Simulation summary

Crystal & Space group & Theory & Remark & WO$_3$–MoO$_3$ mixing energy (Pm$\bar{3}$m endmembers as reference) [meV per atom] \\
\hline
Mo$_2$O$_9$W & P$\bar{3}$m1 & PET-OMAD-S (machine-learned potential) & doubtful: the cell and its end members may not have kept one structure & 1.141 \\